Simulation summary

## (100) Mg4Zr5 surface [I4/mmm], 4.7 Å film
vdW-DF3-opt1 results
work function: 3.60 eV

## SrInN, (100) film, about 10 Å thick (on the ordered crystal's own axes), with Li for the outermost In
r2SCAN results
work function: 2.38 eV

## (10-10) TaCrN surface [P31m], 4.4 Å film
HISS results
remark: doubtful: this k-mesh is coarse for a metal
work function: 3.74 eV

## (001) MoCo8 surface [I4/mmm], 3.5 Å film
PBEsol+SOC results
remark: doubtful
work function: 4.73 eV

## (11-20) BaPt3 surface [R-3m], 6.8 Å film
HSEsol+SOC results
work function: 3.94 eV

## (10-10) TiNi2Si6 surface [P-3m1], 6.4 Å film
r2SCAN results
work function: 4.90 eV

## CoPt3Ni3, film with its surfaces parallel to the (010) planes, about 7 Å thick (on the ordered crystal's own axes)
BLYP results
work function: 4.64 eV

## (11-20) Ca4In3 surface [R-3], 14.5 Å film
LDA results
work function: 2.34 eV

## (001) Ba2AuO4 surface [I4/mmm], 12.9 Å film
HSE12s results
remark: doubtful
work function: 3.09 eV

## (100) tantalum diboride surface [I41/amd], 7.9 Å film
r²SCAN+rVV10 results
work function: 5.15 eV
measured: TaB2 (P6/mmm): work function 4.09 eV (298 K)

## (10-10) Hf2GaN surface [P63/mmc], 8.3 Å film
r²SCAN+SOC results
work function: 4.02 eV

## LaAgPb, film with its surfaces parallel to the (11-20) planes, about 7 Å thick, with Au for the outermost Ag
TM results
work function: 3.73 eV

## Ta5Rh4Pd [P4/mmm], (110) surface, 8.0 Å film
HSE06 results
work function: 4.36 eV

## (010) TiCoAl4 surface [Amm2], 3.9 Å film
LDA results
work function: 4.11 eV

## Sc2FePt, film with its surfaces parallel to the (110) planes, about 11 Å thick, with Co for the outermost Fe
HSE06 results
work function: 3.85 eV

## MgSc4Al5 [P4/mmm], (110) surface, 4.5 Å film
r2SCAN results
work function: 3.49 eV

## (10-10) Fe2Co2PtNi surface [P-3m1], 14.0 Å film
PBEsol results
work function: 4.51 eV

## (100) Zr2TiN surface [Immm], 6.6 Å film
HSE06 results
work function: 2.81 eV

## (100) BaCu2GaS4 surface [I-42m], 6.3 Å film
HSE06 results
work function: 5.63 eV

## (001) Ba3Ag2Sn2 surface [C2/m], 7.8 Å film
PBEsol results
work function: 2.73 eV

## Nb2WS4Se2 [Cm], 2D form, 2 layers
HISS+SOC results
remark: doubtful
work function: 6.33 eV

## (0001) NbAu4 surface [R-3m], 11.9 Å film
r2SCAN results
work function: 4.93 eV

## (10-10) BaCu2Al surface [R-3m], 12.3 Å film
HSE12 results
work function: 3.09 eV

## (100) CaScSe2 surface [P4/nmm], 7.9 Å film
PBEsol results
work function: 2.90 eV

## La3Bi2Te [Immm], (100) surface, 9.2 Å film
optPBE-vdW results
work function: 3.41 eV

## PdSnSe2, film with its surfaces parallel to the (11-20) planes, about 8 Å thick (on the ordered crystal's own axes)
PBEsol results
work function: 4.54 eV

## (001) Rh2Zn surface [I4/mmm], 5.5 Å film
v2-sregTM results
work function: 5.12 eV

## Au3Sb2 [Pbam], (010) surface, 16.8 Å film
r2SCAN results
work function: 4.67 eV

## (010) YHfNi2Al4 surface [Amm2], 6.1 Å film
PBEsol results
work function: 4.19 eV

## Ce2SeF4 [R-3m], (10-11) surface, 10.5 Å film
PBEsol results
work function: 3.73 eV

## (11-20) Ba2IrNiZn6 surface [R-3m], 13.2 Å film
r2SCAN results
work function: 3.19 eV

## SrLaNiO4 [I4mm], (100) surface, 9.5 Å film
r2SCAN results
work function: 3.78 eV